Computed values

| Crystal | Space group | Case | Method | Result |
|---|---|---|---|---|
| LaBiO₄ | - | (001)-oriented slab, around 10 Å in thickness, indices relative to the ordered structure's axes | r²SCAN | electron affinity 4.8 eV |
| InGa₃BP₅ | R3m | (112̄0) surface, 3.8 Å slab | HSE06 | ionization energy 5.9 eV |